DFT results

Task: estimate the PBEsol ΔSCF on r2SCAN+rVV10 geometries result for a Mo atom (bonded to 2 O and 2 Cl, and to 2 O of the surface) of intact adsorbed MoO2Cl2 on AlN(10-10) with one OH on each surface Al atom and one H on each surface N atom (at a coverage of 1.08/nm²) (remark: not checked against measurements; the surface is metastable, as it has a lower form; less sure, as electrons probably drifted into a level that the hole pulls down; less sure for a transition metal in a compound).
Answer: chemical shift of the molybdenum 3d5/2 binding energy relative to Mo with 2 O and 2 Cl neighbours in MoO2Cl2 vapour -2.34 eV